Calculated properties

Compound; Space group; System; Method; Remark; Result
orthorhombic AlIn2AsSb2; F222; uniaxially strained by +3% along [001]; r²SCAN; -; "lattice constant a 3.094 Å; lattice constant b 7.856 Å; lattice constant c 24.73 Å; density 6.354 g/cm³; mean distance to the nearest neighbour 2.835 Å; shortest distance from In to its first shell of neighbours 2.860 Å"
trigonal Zn3Cd2MgS6; P3m1; -; GGA-PBEsol; -; mean electron effective mass 0.16 m_e
CsNbCl6; F-43m; -; HSE; -; computed band gap 3.54 eV
tetragonal AlVCo; I4mm; -; GGA-PBEsol; -; formation energy -0.33 eV/atom
rhombohedral ZnCd3STe3; R3m; -; GGA-PBEsol; -; computed smallest direct gap 0.259 eV
tetragonal Ag3Hf5; P4/mmm; -; GGA-PBEsol; -; density of states within about 0.2 eV of the Fermi level 0.636 states/eV per atom
monoclinic VHf2Se4Te2; C2/m; under an applied pressure of 3 GPa; rev-vdW-DF2; -; volume 23.2 Å³/atom
monoclinic ReSnS4; C2/m; -; r2SCAN+rVV10; -; "density 5.607 g/cm³; mean distance to the nearest neighbour 2.446 Å; lattice constant a 12.95 Å; lattice constant b 3.578 Å; lattice constant c 6.327 Å; β of the conventional cell 119.0 °"
orthorhombic Co2PtNb; Amm2; -; r²SCAN; doubtful; formation energy -0.29 eV/atom
trigonal Sn2In3Ni4Sb; P3m1; (0001) in-plane biaxial strain of -1.2%; r2SCAN-L; -; computed band gap 0.00 eV
hexagonal ordered BCl1.5I1.5; P-6; under an applied pressure of 1.5 GPa; B3LYP; -; computed band gap 3.82 eV
hexagonal AlMo4GeC2; P-6m2; (10-10) in-plane biaxial strain of +2.4%; GGA-PBEsol; -; "density of states within about 0.2 eV of the Fermi level 0.601 states/eV per atom; energy relative to the unstrained cell 17.64 meV/atom; mean in-plane stress, positive in tension 8.489 GPa"